Task: estimate the r2SCAN meta-GGA result for MgTa2(P2O7)3 (No. 14).
Answer: volume 13.4 Å³ per atom

Q: What does r2SCAN meta-GGA give for the Hf-Cu-Ga compound HfCuGa2 (No. 123)?
A: The volume is 15.6 Å³ per atom.

Task: estimate the r2SCAN+U result for K2NiPd3F12 (potassium nickel palladium fluoride) (No. 1).
Answer: volume 16.8 Å³ per atom

Task: estimate the r2SCAN meta-GGA result for the Co-Ni-Zn compound CoNi2Zn (No. 65).
Answer: volume 11.2 Å³ per atom

Task: estimate the r2SCAN+U result for CuFeTeO6 (No. 102).
Answer: volume 10.5 Å³ per atom

Task: estimate the r2SCAN meta-GGA result for Sc(BF4)3 (P63/m).
Answer: volume 11.1 Å³ per atom

Q: What does r2SCAN+U+rVV10 give for MnHfCl6 (manganese hafnium chloride) (No. 148)?
A: The volume is 23.7 Å³ per atom.

Task: estimate the r2SCAN meta-GGA result for Nb14WMn (P4/mmm).
Answer: volume 17.6 Å³ per atom

Q: What does r2SCAN meta-GGA give for Ba6SrIr (C2/c)?
A: The volume is 57.9 Å³ per atom.

Q: What does r2SCAN meta-GGA give for Y5In3S (yttrium indium sulfide) (No. 193)?
A: The volume is 26.8 Å³ per atom.

Task: estimate the r2SCAN meta-GGA result for the Hf-Mo-Cu compound Hf2MoCu (No. 225).
Answer: volume 17.4 Å³ per atom

Task: estimate the r2SCAN meta-GGA result for the Y-Co-Rh compound Y3CoRh (No. 11).
Answer: volume 23.2 Å³ per atom